N12 predicts that CoNiP in P4/nmm has a V/N of 10.7 Å3/atom.
vdW-DF2 gives CoSiN2 in P6_3/mmc (in the unit cell of CoCN2) (remark: without LO-TO splitting) a highest Γ-point phonon frequency of 1268 cm^-1.
PET-OMAD-S (machine-learned potential) gives LiSnP in P6_3mc (remark: doubtful: it relaxed to a cell whose proportions differ from the given one's by over 8%; without LO-TO splitting) a highest Γ-point phonon frequency of 333 cm^-1.
DD-r2SCANH predicts that Y2H2SeS3 in Pm (uniaxial strain ε = +1.5% along [010]) has a calculated E_gap of 3.67 eV.